Calculated properties

monoclinic HfO2 (P21/c), phosphorus interstitial (P_{i}), q = +3, defect density 1×10²⁰ cm⁻³, without phonon-carrier scattering, orientational average by r²SCAN + T-matrix and Boltzmann transport (remark: this method missed its lab check on dopants that give free carriers; the defect's scattering is probably a little low; the host's anharmonic force constants fit less well than usual) => lattice thermal conductivity at 300 K (with only the defect's force-constant change, as if it had no mass) 9.74 W/(m K)
N2O(ads) → NO(ads) + N(ads) on Rh(111) at an O precoverage of 9.9 nm⁻², cell cross-section 1.01 nm^2 by RPBE//rev-vdW-DF2 (remark: the barrier may be far too high, as the path may not begin at the reactant's lowest pose; the layer rearranges into a higher form than its reference, and a lower one may exist; the search may have missed a lower arrangement of the layer; the saddle is mainly another motion than the bond's breaking; it binds differently on the clean surface) => energy of the transition state less that on the clean surface, both relative to the gas 1.35 eV
SiO2 (amorphous, 4.1 surface OH per nm²), C atom (in C2H6NSi; bonded to 2 H, N and Si) of the adsorbed product of the step O-SiH(NMe2)2* → O-SiH(NMeCH2)* + HNMe2 (earlier: SiH(NMe2)3 binds at O-H and loses NMe2 as HNMe2), surface concentration Γ = 0.69 nm⁻² by HSE06 ΔSCF on r²SCAN+rVV10 geometries (remark: not checked against measurements; one small patch, and a learned potential made the glass; the surface is metastable, as it has a lower form; the product may have lower forms) => core-level C 1s binding-energy shift (relative to C bonded to 3 H and N in gaseous SiH(NMe2)3) -0.27 eV
reaction 3 Al(CH3CH(CH2)CH3)3(g) + 1/2 [Cu(Me-amd)]2(g) → CuAl2(s) + Al(CH3CH(CH2)CH3)2(Me-amd)(g) + 7 CH3C(CH2)CH3(g) + 7/2 H2(g), Me-amd: N,N'-dimethylacetamidinate by optB88-vdW//rev-vdW-DF2 (remark: this method missed its lab check, putting depositions too far uphill) => electronic reaction energy 2.62 eV, reaction free energy with each gas at 1 bar (200 °C) -3.99 eV, reaction free energy with each gas at 1 bar (300 °C) -5.16 eV, reaction free energy with each gas at 1 bar (400 °C) -6.34 eV
In-Ga-O in the amorphous phase (In:Ga at. ratio 1:5), O atom (bonded to 2 In and 1 Ga; 2.69 Å from the defect) at an O vacancy (charge +2; the missing O was bonded to 1 In and 2 Ga; nearest metals Ga at 2.1 Å, In at 2.3 Å, Ga at 3.1 Å, Ga at 3.5 Å and In at 3.6 Å) by r2SCAN (remark: not checked against measurements; a learned potential made the glass; without the cell's charged background, about 0.2 eV higher per unit of positive charge; with the core hole its sign may differ) => initial-state O 1s binding-energy shift (relative to its element's mean in the defect-free film) -0.40 eV, initial-state O 1s binding-energy shift (relative to the same atom without the defect) 0.49 eV
tetragonal (P42/nmc) Hf0.75Zr0.25O2:Sc with Sc at a cation-site fraction of 12.5% and compensating V_O at an O-site fraction of 3.12%, unstressed, disorder represented by a single Hf21Zr7Sc4O62 quasirandom cell by r2SCAN (remark: the same calculation in r2SCAN+rVV10 missed its lab check; the tetragonal cell is distorted, and is tetragonal only on average) => mean static permittivity (at fixed strain) 35.5, lowest principal static permittivity (at fixed strain) 21.1, middle principal static permittivity (at fixed strain) 35.9, highest principal static permittivity (at fixed strain) 49.6
amorphous Al2O3 with 7.2 OH per nm², W atom (in F5W; bonded to 5 F, and to O of the surface) of the adsorbed product of the step O-H* + WF6 → O-WF5* + HF, coverage 0.90 per nm² by PBEsol ΔSCF on r²SCAN+rVV10 geometries (remark: its lab check passed, but had no case like this; one small patch, and a learned potential made the glass; the surface is metastable, as it has a lower form; its calibration, in a metal, may not carry over; the product may have lower forms; less sure, as electrons probably drifted into a level that the hole pulls down; functionals disagree widely; less sure for a transition metal in a compound) => core-level W 4f7/2 binding energy (from the vacuum level of the adsorbate-free surface, calibrated to one measured line) 42.05 eV
bixbyite In2O3 (Ia-3), N on O's site next to Zn on In's site, charge +3, spin 1/2, on the In site with 6 O at a mean 2.19 Å, about C1 symmetry, nucleus: In with 6 O at 2.10 to 2.24 Å, 3.03 Å from the atom with the most spin by PBEsol on HSE06 geometries => quadrupole coupling eQVzz/h of ¹¹⁵In 156 MHz, net spin on the atom (in its Voronoi cell) 0.011 electrons
O in an interstitial site of the (112) symmetric tilt grain boundary about [1-10] in C11b WSi2, one impurity atom per 0.82 nm² by PBEsol (remark: not checked against measurements) => Rice-Wang change in the work of separation per solute atom (negative if embrittling) (solute left where the cleavage finds it) -1.84 eV
hexagonal Zr (P63/mmc), sheared along [-12-10] on (10-10), cell otherwise free to relax by RPBE (remark: not checked against measurements) => engineering shear strain at the peak stress 7.8 %
CHNH2 on Al-terminated Ni2Al3(10-11) by r²SCAN+rVV10//rev-vdW-DF2 (remark: the same calculation in rev-vdW-DF2 missed its lab check) => formation energy (against CH4(g), NH3(g) and H2(g)) 0.66 eV
the reaction SiH3CH3* → CH3* + SiH3* on Ni/Si-terminated NiSi(111) precovered with 1.3 iPr-amd per nm², 1.54 nm² cell, iPr-amd: N,N'-diisopropylacetamidinate by RPBE//rev-vdW-DF2 (remark: not checked against measurements; an adsorbed state may be short-lived) => reaction energy (each species adsorbed separately) -0.65 eV
first transition state for hydrolysis of the Si-O bond of the SiO2 cluster model SiF3-OSiH3 in aqueous solution, no further explicit waters, etchant at 1 mol/L, associative path; at this point: Si-O forms by ωB97M-V/SMD//B3LYP-D4 => Si-O Wiberg bond order (bond to the leaving group) 0.77, intrinsic atomic orbital charge on the central Si 2.09 e, intrinsic atomic orbital charge on the leaving O -1.02 e, Si-O Wiberg bond order (forming bond) 0.20
an O vacancy near the interface of HfO2/SiO2 on Si(110), 1.5 Å into the amorphous HfO2 from interface 2, the first interface of SiO2 with HfO2, total charge +1, reaction: H in the O vacancy → the vacancy + H on a nearby anion by HSE06 + transition-state theory with a kT/h prefactor (remark: one path at one site in one model; not checked against measurements) => log10 of the zero-point-corrected forward rate per second (at 125 °C) -16.8, log10 of the zero-point-corrected forward rate per second (at 400 °C) -4.4, log10 of the zero-point-corrected reverse rate per second (at 125 °C) 10.2, log10 of the zero-point-corrected reverse rate per second (at 400 °C) 11.5
cubic BN (F-43m), recoil event initiated on the nitrogen sublattice, individual trajectory, 184-atom cell, T = 0 K, struck atom bound to 4 B atoms and given 97.2 eV of kinetic energy, directed about 3° from [-1-1-1] and 3° from the direction of a bonding partner, B atom 1.6 Å forward along the recoil axis at a lateral offset of 0.1 Å by r²SCAN molecular dynamics => distance of the struck atom from its site (at 2.48 fs) 0.85 Å, distance of the struck atom from its site (at 3.53 fs) 1.04 Å, distance of the struck atom from its site (at 5.2 fs) 1.11 Å, distance of the struck atom from its site (at 7.71 fs) 1.14 Å, distance of the struck atom from its site (at 11.39 fs) 1.14 Å, distance of the struck atom from its site (at 17.09 fs) 1.09 Å
cubic C (Fd-3m), magnesium–nitrogen defect pair (Mg_{C}–N_{C}), charge-state-specific ground-state geometry by HSE06 => change in formation energy at a hydrostatic volume change of -1.5% (charge -1, Fermi level at the valence band top) 445 meV, change in formation energy at a hydrostatic volume change of +1.5% (charge -1, Fermi level at the valence band top) -438 meV, change in formation energy at -2% biaxial strain in the (001) plane in the most favourable orientation (charge -1, Fermi level at the valence band top) 872 meV, change in formation energy at +2% biaxial strain in the (001) plane in the most favourable orientation (charge -1, Fermi level at the valence band top) -1306 meV, change in formation energy at -1% strain under uniaxial stress along [110] in the most favourable orientation (charge -1, Fermi level at the valence band top) 196 meV, change in formation energy at +1% strain under uniaxial stress along [110] in the most favourable orientation (charge -1, Fermi level at the valence band top) -328 meV